## amorphous HfO2 with 6.7 OH/nm², reaction O-H* + HfCl4 → O-HfCl3* + HCl at a full inhibitor layer of hexafluoroacetylacetone (enol) (bound by Hhfac + OH* → C5HO2F6* + H2O; 2.5 per nm²), less one molecule per cell,, 1.19 nm² periodic slab model
r2SCAN+rVV10 results
remark: one patch of a glass that a learned potential made; the reference layer relaxed to a lower form
reacting H···Cl separation at the transition state: 1.30 Å
reacting Hf···O separation at the transition state: 1.95 Å
transition-state O···H separation, minimum of 3 reacting pairs: 0.97 Å
rTS(O–H), longest of 3 reacting contacts: 2.22 Å
reacting Hf···Cl separation at the transition state: 3.02 Å

## amorphous SiO2 with 4.1 OH per nm², reaction O-H* + SiH2I2 → O-SiH2I* + HI at a full inhibitor layer of (dimethylamino)trimethylsilane (bound by SiMe3(NMe2) + H* → SiC3H9* + C2H7N; 2.8 per nm²), 1.45 nm² cell
ωB97M-V//r2SCAN+rVV10 results
remark: not checked against measurements; one patch of a glass that a learned potential made; the slab has a lower form
apparent barrier (transition state vs. separated reactants): 0.95 eV
barrier height measured from the adsorbed state: 1.46 eV
change in transition-state energy on inhibition, inhibited minus uninhibited, most favourable site on each surface: 0.72 eV
ΔEr for forming the adsorbed products from the non-interacting reactants: -0.55 eV
reaction energy between isolated reactants and isolated products: -0.29 eV

## clean Ru(0001) surface, reaction C7H15F3NSi* → CH2* + C6H13F3NSi* at a full inhibitor layer of (dimethylamino)dimethyl(3,3,3-trifluoropropyl)silane (bound by SiMe2(C2H4CF3)(NMe2) → SiC7H15NF3* + ½ H2; 1.9 per nm²), 1.57 nm² periodic slab model
transition-state theory on optB88-vdW//r2SCAN+rVV10 results
remark: r2SCAN+rVV10 missed its lab check on layers' densities and losses; with estimated vibrations
kB T² d ln k_fwd/dT at 250 °C: 0.22 eV
common logarithm of the forward-reaction rate coefficient in s⁻¹ at 250 °C: 10.6
base-10 logarithm of the per-site forward rate in s⁻¹ at 250 °C, assuming no reverse reaction: 10.6

## clean TiN(100), reaction [CH3O3S]* + Mo(CO)6 → [CH3O3S]Mo(CO)5* + CO at a full inhibitor layer of methanesulfonic acid (bound by MeSO3H → CH3SO3* + ½ H2; 5.6 per nm²), 1.78 nm² slab cell, gas phase at 10 Pa
transition-state theory on optB88-vdW//r2SCAN+rVV10 results
remark: not checked against measurements; with estimated vibrations
log10 of the net rate per site in s⁻¹ at 150 °C, ignoring competing reactions: -13.6
log10 of the net rate per site in s⁻¹ at 250 °C, ignoring competing reactions: -11.4
log10 of the net rate per site in s⁻¹ at 350 °C, ignoring competing reactions: -9.9

## bare W(110), MoCl5 adsorbed on a full inhibitor layer of octylphosphonic acid (bound by OctPO3H2 → PC8H18O3* + ½ H2; 5.4 per nm²), less one molecule per cell,, 1.48 nm² cell, gas at 10 Pa
transition-state theory on r2SCAN+rVV10 results
remark: not checked against measurements; the adsorbed precursor is ionized, so this holds only at about one per cell; the reference layer relaxed to a lower form; with estimated vibrations
log10 of the equilibrium fractional coverage by the intact molecule at 400 °C, ignoring reactions: -1.8

## β-Si3N4(0001) slab with surface densities of 6.0 nm⁻² for Cl and 6.0 nm⁻² for NH, bis(cyclopentadienyl)ruthenium adsorbed, 1.50 nm² periodic slab model
ωB97M-V//r2SCAN+rVV10 results
remark: not checked against measurements
adsorption energy for molecular (undissociated) adsorption, negative if favorable: -0.52 eV

## (2×1)-reconstructed Si0.5Ge0.5(100) with each dimer atom capped by one H, MoCl5 adsorbed, 1.22 nm² slab cell, gas phase at 10 Pa
transition-state theory on optB88-vdW//r2SCAN+rVV10 results
remark: not checked against measurements; one random arrangement of the alloy
log10 of the equilibrium fractional coverage by the intact molecule at 250 °C, ignoring reactions: -3.9

## amorphous Al2O3 surface with 7.2 F atoms per nm², reaction F* + MoCl5 → Cl* + MoFCl4, 1.11 nm² periodic slab model
optB88-vdW//r2SCAN+rVV10 results
remark: not checked against measurements; one patch of a glass that a learned potential made; other bonds change too; the slab has a lower form
ΔEr for forming the adsorbed products from the non-interacting reactants: -1.46 eV
reaction energy between isolated reactants and isolated products: 1.21 eV
energy of desorption of the volatile product: 2.66 eV

## clean Mo(110) surface, reaction C8H17S* → C8H16 + SH* at a full inhibitor layer of 1-octanethiol (bound by OctSH → C8H17S* + ½ H2; 5.9 per nm²), 1.54 nm² periodic slab model
transition-state theory on r2SCAN+rVV10 results
remark: this method missed its lab check on layers' densities and losses; with estimated vibrations
Ea for desorption of the gaseous product (Arrhenius, 250 °C): 0.76 eV
log10 of the frequency factor for desorption of the gaseous product in s⁻¹ at 250 °C: 18.3
log10(k_des/s⁻¹) of the gaseous product at 250 °C: 11.0

## (0001) surface of wurtzite CoO bearing 5.7 bridging OH groups per square nanometre, representing cobalt native oxide, reaction MoO2Cl2 → MoO2Cl* + Cl* at a full inhibitor layer of acetylacetone (enol) (bound by Hacac + OH* → C5H7O2* + H2O; 2.8 per nm²), 1.40 nm² periodic slab model
r2SCAN+rVV10 results
remark: not checked against measurements
ΔEr for forming the adsorbed products from the non-interacting reactants: -2.32 eV

## bare Cu(100), reaction HfCp(NMe2)3 → C11H22HfN3* + H* (by C-H scission; HfCp(NMe2)3 = (cyclopentadienyl)tris(dimethylamido)hafnium), 1.01 nm² cell
RPBE//r2SCAN+rVV10 results
remark: not checked against measurements
ΔEr for forming the adsorbed products from the non-interacting reactants: 2.55 eV

## clean TiC(100), reaction Ru(EtCp)2 → C14H17Ru* + H* (by C-H scission; Ru(EtCp)2 = bis(ethylcyclopentadienyl)ruthenium), 1.21 nm² periodic slab model
optB88-vdW//r2SCAN+rVV10 results
remark: r2SCAN+rVV10 missed its lab check on barriers; crowded by its periodic images
barrier height measured from the adsorbed state: 1.01 eV
apparent barrier (transition state vs. separated reactants): -0.04 eV

## bare tetragonal W2N(001) (β-Mo2N structure type), reaction Ru(tmm)(CO)3 → C7H5O3Ru* + H* (by C-H scission, on the surface's metal atoms; Ru(tmm)(CO)3 = tricarbonyl(trimethylenemethane)ruthenium), 1.46 nm² periodic slab model
r2SCAN+rVV10 results
remark: the slab has a lower form
C–H separation at the saddle point for the bond that breaks: 1.69 Å
lower bound on the imaginary frequency along the reaction coordinate at the transition state: 786 cm⁻¹
zero-point vibrational energy (ZPVE) correction to the transition-state energy vs separated reactants: -0.27 eV

## H-terminated Si(110) (one H per top-layer Si atom), tricarbonyl(2,3-dimethylbutadiene)ruthenium adsorbed, 1.25 nm² periodic slab model
r2SCAN+rVV10 results
smallest adsorbate–substrate H–H separation: 2.30 Å

## pristine Ge(100) with tilted dimers in a p(2×2) arrangement, reaction Si3H8 → SiH2(SiH3)* + SiH3*, 1.28 nm² periodic slab model
r2SCAN+rVV10 results
remark: this method missed its lab check on barriers; a lower path may exist
barrier height measured from the adsorbed state: 0.92 eV
apparent barrier (transition state vs. separated reactants): 0.14 eV

## GaN(0001) surface terminated by OH on three quarters of the top Ga and by H2O on the remaining quarter, reaction MoF6 → MoF5* + F*, 1.05 nm² periodic slab model
r2SCAN+rVV10 results
remark: other bonds change too; the polar slab has an unscreened field; the saddle may be that of another motion; the slab has a lower form
H–O separation at the saddle point for the bond that breaks: 1.03 Å
lower bound on the imaginary frequency along the reaction coordinate at the transition state: 45 cm⁻¹

## bare Ru(0001) surface against a hydroxylated ZrO2(-111) surface of the monoclinic phase, with 4.5 bridging OH per nm², initial uptake of bis(acetylacetonato)dicarbonylruthenium with no inhibitor, partial pressure of the precursor: 10 Pa
transition-state theory on optB88-vdW//r2SCAN+rVV10 (no better than guessing on published processes) results
remark: r2SCAN+rVV10 missed its lab check on sticking probabilities; first steps on ideal surfaces, not a film's selectivity; this approach missed its lab check on selectivity; uptake on Ru(0001) may be too high; uptake on ZrO2 may be too high
log10 of the uptake rate ratio of Ru(0001) to ZrO2 at 150 °C: 0.0

## rutile SnO2(110) with 4.7 nm⁻² terminal OH and 4.7 nm⁻² bridging OH, reaction O-H* + HfCl4 → O-HfCl3* + HCl, 1.29 nm² periodic slab model
r2SCAN+rVV10 results
remark: sensitive to the slab's thickness
Bader net atomic charge of the reacting O at the saddle point: -1.29 e
Bader net atomic charge of the reacting H at the saddle point: 0.58 e
Bader net atomic charge of the reacting Hf at the saddle point: 2.56 e
Bader net atomic charge of the reacting Cl at the saddle point: -0.70 e

## AlN(0001), with NH2 on three in four of the top Al atoms and NH3 on the rest, carrying the product of Ru(chd)(CO)3 → Ru(chd)(CO)2* + CO, H2 adsorbed, 1.00 nm² periodic slab model
r2SCAN+rVV10 results
remark: not checked against measurements; the polar slab has an unscreened field
adsorption energy for molecular (undissociated) adsorption, negative if favorable: -0.39 eV